Computed values

| Crystal | System | Functional | Remark | Result |
|---|---|---|---|---|
| Si_2O≡Si dangling bond near the Si(001)/HfSiO4 interface | 0.6 Å into the Si from interface 2, the lower (001) face of Si against HfSiO4, total charge -1, reaction: Si-H + H in a bond of the channel → bare Si + H2 | HSE | one path at one site in one model; the bonds that change differ from those named; this method missed its lab check | forward barrier 1.30 eV; reverse barrier 0.47 eV; reaction energy (final less initial state) 0.83 eV |
| Si• dangling bond, back-bonded to C, C and O, near the SiO2/3C-SiC(001) interface | 0.8 Å into the 3C-SiC from interface 1, total charge +1, reaction: Si-H + H in a bond of the channel → bare Si + H2 | r²SCAN | one path at one site in one model; the bonds that change differ from those named; more than one step, with one saddle converged; the same calculation in HSE06 missed its lab check | forward barrier 1.41 eV; reverse barrier 1.35 eV |
| V_O near the a-HfO2/a-SiO2 interface, model 2 | 5.3 Å into the amorphous SiO2 from interface 1, total charge 0, reaction: Si-Si + a free H atom → Si• + H-Si, or a bridge of H | RPBE | one path at one site in one model; not checked against measurements | forward barrier 0.11 eV; reverse barrier 1.72 eV; reaction energy (final less initial state) -1.60 eV |
| dangling bond of N3≡Ga• type near the SiO2 interface with both polar faces of Al0.25Ga0.75N | 0.6 Å into the Al0.25Ga0.75N from interface 1, the metal face, (0001), of Al0.25Ga0.75N against SiO2, total charge 0, reaction: among the atoms of Ga• + HF, a step that breaks F-H and forms Al-F and O-H | HISS | one path at one site in one model; a more direct path may be much lower; an end point may not be fully relaxed; the start is hardly a minimum; the climb out of an intermediate well exceeds this barrier; more than one step, with one saddle converged; no saddle lies above both ends; not checked against measurements | forward barrier 0.00 eV |